Computed values

Mg<sub>6</sub>Si<sub>2</sub>N [Fm-3m, No. 225], Mg-site Cd, site fraction 1/48 / SevenNet-0 (machine-learned potential) / ΔE<sub>sub</sub> 0.3 eV
TaMoSe<sub>4</sub>, Se-site Sb (next to 3 Ta) in a sheet, site fraction 1/24 / DFT-r2SCAN / ΔE<sub>sub</sub> 2.5 eV
Ga<sub>2</sub>AlAs<sub>3</sub> [I-4m2, No. 119], Ga-site Sn, biaxial ε<sub>∥</sub> = -1.2% on (001), doping level 1/10 / SCAN (remark: doubtful: it includes the strain energy of another functional's geometry) / ΔE<sub>sub</sub> 1.8 eV
Hf<sub>6</sub>CoSe<sub>2</sub> [P31m, No. 157], Se-site Te, site fraction 1/6 / DFT (LDA) (remark: doubtful: it includes the strain energy of another functional's geometry) / ΔE<sub>sub</sub> 1.0 eV
La2Y2Lu2O9 [P-3m1], Zr substituting for Y, 1 in 6 / DFT-HSE06 / ΔE<sub>sub</sub> 1.8 eV
Ba<sub>2</sub>Pt<sub>3</sub>CuGe<sub>4</sub> [C222, No. 21], Pt-site Co (4-fold site), site fraction 1/9 / optB88-vdW (remark: doubtful: it includes the strain energy of another functional's geometry) / ΔE<sub>sub</sub> 1.4 eV
Ti<sub>7</sub>WC<sub>6</sub>N<sub>2</sub> [Pm, No. 6], Ti-site Mo (site 1 of 7), site fraction 1/14 / DFT-HSE06 / ΔE<sub>sub</sub> 2.3 eV
Mg6Pt5Au [P2/m], Ag substituting for Mg (next to 2 Au, 4 Mg and 6 Pt), 1 in 12 / DFT-r2SCAN / ΔE<sub>sub</sub> 1.4 eV
TaW<sub>4</sub>MoN<sub>6</sub> [P3m1, No. 156], N-site C (site 2 of 6), site fraction 1/24 / DFT-PBEsol / ΔE<sub>sub</sub> 1.5 eV
15R-ZnS, Zn-site Au (site 4 of 5), site fraction 1/15 / DFT-r2SCAN / ΔE<sub>sub</sub> 3.1 eV
Be<sub>2</sub>SSe [P-4m2, No. 115], S-site Te, site fraction 1/16 / DFT (LDA) (remark: doubtful: it includes the strain energy of another functional's geometry) / ΔE<sub>sub</sub> 2.1 eV
Rb<sub>2</sub>Cd<sub>5</sub>As<sub>4</sub> [Cmcm, No. 63], Cd-site Ag (site 3 of 3), site fraction 1/20 / DFT-r2SCAN / ΔE<sub>sub</sub> 0.9 eV